formula & space group & system & measured & functional & remark & CBM effective mass [m₀] \\
\hline
SiC & P3m1 & - & SiC (phase not stated): electron mass = 0.6 m_e & GFN1-xTB (tight binding) & - & 0.60 \\
AlBN$_2$ & No. 115 & -3.6% biaxial strain parallel to (001), zero out-of-plane strain & - & DFT-LDA & - & 0.49 \\
ordered K$_{1.5}$Li$_{1.5}$P$_{0.5}$As$_{0.5}$ & No. 160 & - & - & DFT (r2SCAN) & - & 0.23 \\
M'-type O$_4$TaY & - & +2% biaxial strain parallel to (010), zero out-of-plane strain & - & DFT-LDA & doubtful: the result may have an error that comes from the set-up or the analysis & 1.86 \\
Al$_6$As$_4$PSb & No. 146 & - & - & DFT (PBE) & - & 0.14 \\
BiSb3Se4Te2 & Pm & - & - & PBE+D3 & - & 0.12 \\
O$_6$Pb$_2$SnTi & No. 225 & under an applied pressure of 1.5 GPa & - & DFT (PBEsol) & - & 0.28 \\
ordered Hf$_{0.5}$Zr$_{0.5}$O$_2$ & No. 123 & under an applied pressure of 4 GPa & - & DFT (PBE) & doubtful & 0.86 \\